Simulation summary

We ran LDA on trigonal Pt3TeSe5 [P3m1] and found that its near-Fermi-level density of states (DOS, window half-width ≈ 0.4 eV) is 0.285 states/eV per atom.
We ran PBEsol on a neutral P vacancy (VP) in antifluorite Rh2P (24 atoms per supercell) and found that its near-Fermi-level density of states (DOS, window half-width ≈ 0.4 eV) is 0.560 states/eV per atom.
When W-site Au (AuW) in cubic ordered Mo0.875W0.125 [Im-3m] (1-in-4 replacement) is calculated with PBE (remark: doubtful: the average over energy may be far from the value at the Fermi level itself, and can even change the other way), the near-Fermi-level density of states (DOS, window half-width ≈ 0.4 eV) is 0.678 states/eV per atom.
We ran vdW-DF-C09 on hexagonal NbSiC2 [P63mc] and found that its near-Fermi-level density of states (DOS, window half-width ≈ 0.4 eV) is 0.394 states/eV per atom.
We ran vdW-DF-C09 on a neutral P vacancy in LiFeP [P4/nmm] (24-atom cell) and found that its near-Fermi-level density of states (DOS, window half-width ≈ 0.4 eV) is 0.542 states/eV per atom, its spin polarization ratio near the Fermi energy is -26.75 %, its total magnetization of the cell is 5.738 Bohr magnetons and its maximum site-projected spin moment is 1.649 Bohr magnetons.
When C-site P (PC) (next to 4 Hf and 2 Ta) in tetragonal Ta2HfC3 [I4/mmm] (1-in-15 replacement) is calculated with PBEsol, the near-Fermi-level density of states (DOS, window half-width ≈ 0.4 eV) is 0.308 states/eV per atom.
When a neutral Cu vacancy (VCu) in fluorite-type CuAl2 (48 atoms per supercell) is calculated with PBEsol, the near-Fermi-level density of states (DOS, window half-width ≈ 0.4 eV) is 0.304 states/eV per atom.
When Sc substituting for Ti in a sheet of TiSe2 (25% Sc) is calculated with GFN1-xTB (tight binding), the near-Fermi-level density of states (DOS, window half-width ≈ 0.4 eV) is 0.962 states/eV per atom.